| crystal | space group | system | theory | result |
|---|---|---|---|---|
| B1 Ga1 In3 N1 P4 | Cm, no. 8 | - | PBEsol | density of states N(E) averaged over approximately EF ± 0.4 eV 0.076 states/eV per atom; Ga₄BNP₄–In₄BNP₄ mixing energy (Cm endmembers as reference) 46.12 meV atom⁻¹ |
| Be12 Pd1 | I4/mmm, no. 139 | Ni-on-Pd substitution (NiPd), 1 in 4 | HSE06 | density of states N(E) averaged over approximately EF ± 0.4 eV 0.126 states/eV per atom |